Sc3In2Ga3BAl3N12 (P3) was studied in DFT-HSE06 (remark: doubtful: it includes the strain energy of another functional's geometry), where its Sc3Ga5BAl3N12–Sc3In5BAl3N12 mixing energy (P31m endmembers as reference) equals -15.04 meV atom⁻¹.